Calculations on the reaction O-SiH3* + H2O → O-SiH2(OH)* + H2 (co-reactant's ligand exchange; following O-H* + SiH3(NiPr2) → O-SiH3* + HNiPr2; the grafted Si is bonded to one O of the surface) on a-InGaZnO$_4$ with 6.9 OH/nm² (1.16 nm² surface cell) with rev-vdW-DF2//r2SCAN+rVV10 (remark: r2SCAN+rVV10 missed its lab check on barriers; a higher saddle may lie on the way; one patch of a glass that a learned potential made; the barrier may be largely the molecule's release from another site) yield a surface reaction barrier from the adsorbed reactant, E$_{act}$ of 1.35 eV, a ΔE‡ measured from the infinitely separated reactants of 0.44 eV and a reverse activation barrier measured from the adsorbed final state of 1.56 eV.
Calculations on H2 adsorbed on amorphous SiO2 with 4.1 OH per nm², carrying the product of O-H* + Ru(C6H6)(chd) → O-Ru(C6H6)(chd·H)* (1.45 nm² cell) with rev-vdW-DF2//r2SCAN+rVV10 (remark: not checked against measurements; one patch of a glass that a learned potential made; the precursor's own reaction is doubtful; the reference surface relaxed to a lower form; the slab has a lower form) yield an adsorption energy for molecular (undissociated) adsorption, negative if favourable of -0.08 eV.